HSE06+D3 run on monoclinic ScBi2SbTe6 in Pm, #6, two-dimensional (2D) nanosheet, 1L finished: energy of cleavage = 0.24 J m-2
DFT-PBEsol run on Hf2RePt in Cmmm finished: average DOS within approximately ±0.4 eV of the Fermi level = 0.504 states/eV per atom, G_H = 83.71 GPa, Young's modulus (Voigt–Reuss–Hill average) = 221.8 GPa, isotropic Poisson ratio (VRH) = 0.325, longitudinal sound velocity v_l (polycrystalline) = 4.273 km/s, polycrystalline shear wave velocity = 2.177 km/s
HSEsol run on Ag2CuInS4 in I-4, (100) surface, 5.6 Å film finished: computed minimum direct band gap = 1.824 eV
optB88-vdW run on monoclinic WMo4S10 in Cm, #8, two-dimensional (2D) nanosheet, 1L finished: computed minimum direct band gap = 1.732 eV [expt.: Mo0.8W0.2S2 (alloy, P63/mmc): optical gap = 1.82 eV (monolayer, PL emission energy, photoluminescence)]
DFT-PBEsol run on hexagonal RuNi2Cu in P-6m2, #187 (remark: without LO-TO splitting) finished: ω_max(Γ) = 289 cm-1
r2SCAN+SOC run on monoclinic SrCu2In5 in C2/m, #12, (0 0 1) surface plane, 8.1 Å slab finished: work function = 4.18 eV
r2SCAN50 run on trigonal Ga6N2P3As in P3m1, #156, Te-on-As substitution, 1 in every 4 substituted (remark: doubtful: the k-mesh, or the interpolation on it, may be too coarse) finished: computed largest spacing between adjacent energy levels near the Fermi level = 0.672 eV, computed E_gap (HOMO-LUMO) = 0.000 eV
DFT-HSE06 run on orthorhombic TiTe in Pnma, #62, (0 0 1) surface plane, 10.0 Å slab finished: work function = 4.03 eV
DFT-HSE06 run on Cs2SrZn2S4 in C2/m, (010) surface, 6.1 Å film finished: computed minimum direct band gap = 1.724 eV
r2SCAN+rVV10 run on triclinic W2Re2SSe7 in P1, #1, neutral interstitial F atom, simulation box of 24 atoms finished: average DOS within approximately ±0.4 eV of the Fermi level = 0.297 states/eV per atom
PBEsol+DMFT run on TiMn2S6 in P-3m1, neutral S vacancy (site 2 of 3), 36-atom cell finished: maximum PM-phase persistent d-shell moment = 3.607 μB, largest instantaneous d-electron local moment = 3.788 μB
SOGGA11 run on tetragonal RuRh4Al5 in P4/mmm, #123, Ag-on-Ru substitution, 1 in every 4 substituted finished: average DOS within approximately ±0.4 eV of the Fermi level = 0.265 states/eV per atom